DFT-LDA run on NbRh (010) (space group P2₁/m, monoclinic), d_slab = 9.1 Å finished: work function = 4.82 eV
DFT-LDA run on Co₆IrNi₅ (space group Cmmm, orthorhombic) finished: D(E) averaged from about 0.4 eV below to about 0.4 eV above EF = 1.351 states/eV per atom, spin polarization near the Fermi level = -46.69 %, highest spin magnetic moment among all atomic sites = 1.602 μB